DFT results

We ran r2SCAN+rVV10 on the (001) surface of Ca3CuAg (space group P21/m) and found that its surface energy σ is 0.72 J m⁻².